Ga_Si substitutional defect near the Si3N4/GaN interface, polar-face model, interface 1 between GaN (Ga face, (0001)) and amorphous Si3N4, 4.0 Å into the Si3N4, 4 N nearest neighbours by HSE06 (remark: one site in one model; a metastable level; its rebonding leaves an atom further out short of a bond; involves a charge at which the stack's own anions bond to each other; this method missed its lab check) -> transition level above valence band of GaN (+1/0) 1.23 eV, transition level below conduction band of GaN (+1/0) 1.98 eV, transition level above valence band of amorphous Si3N4 (+1/0) 0.82 eV, transition level below conduction band of amorphous Si3N4 (+1/0) 3.63 eV
an O vacancy with 2 N in place of 2 O beside it near the interface of Al2O3 on GaN(0001), 0.8 Å into the amorphous Al2O3 from interface 1, the Ga face, (0001), of GaN against Al2O3 by HSE06 (remark: one site in one model; one charge is only metastable; the defect moves or rebonds away from this site; includes a wider rearrangement of the stack; its depth differs with its charge; this method missed its lab check) -> transition level above valence band of GaN (0/-1) 5.43 eV
O vacancy decorated with 2 H atoms in the interfacial region of SiO2 on the polar faces of GaN, 1.4 Å inside the a-SiO2 layer, measured from interface 2 with the N-face (000-1) of GaN by HISS (remark: one site in one model; a metastable level in HSE06; includes a wider rearrangement of the stack; the same calculation in HSE06 missed its lab check) -> transition level above valence band of GaN (+2/+1) 3.19 eV